First-principles data

With LAK on r2SCAN geometries, we obtain for a Zn atom (bonded to 4 O; 3.72 Å from the defect) at an O vacancy holding one H (charge -1; as H on metal; the missing O was bonded to 1 In, 1 Ga and 1 Zn; nearest metals In at 1.7 Å, Ga at 1.8 Å, Zn at 2.1 Å, Zn at 2.8 Å and Ga at 3.1 Å) in a-InGaZnO4 model prepared by cooling at 3 K/ps (remark: such values missed their lab check; a learned potential made the glass; metals trap two of the electrons, and in HSE06 such forms are almost never as stable as charge +1) a C_Q(⁶⁷Zn) of 17.2 MHz.